Computed values

Mo2O11P2 in #7, temperature: 300
functional: Boltzmann equation in r²SCAN+U
average κ_lat (r2SCAN+U, 300 K): 2.03 W m⁻¹ K⁻¹
lowest directional κL at 300 K (r2SCAN+U, phonon BTE): 1.55 W m⁻¹ K⁻¹
lattice thermal conductivity anisotropy κ_max/κ_min at 300 K (r2SCAN+U, BTE): 1.78
mean relative phonon linewidth at 300 K (BTE, r2SCAN+U): 3.38 %
relative contribution of phonon coherences to the lattice thermal conductivity at 300 K (BTE, r2SCAN+U): 21.19 %

La2Co2O5 in Pnma, temperature: 300
functional: Boltzmann equation in r²SCAN+U
remark: without scattering by spins
average κ_lat (r2SCAN+U, 300 K): 2.10 W m⁻¹ K⁻¹
lowest directional κL at 300 K (r2SCAN+U, phonon BTE): 1.81 W m⁻¹ K⁻¹
lattice thermal conductivity anisotropy κ_max/κ_min at 300 K (r2SCAN+U, BTE): 1.33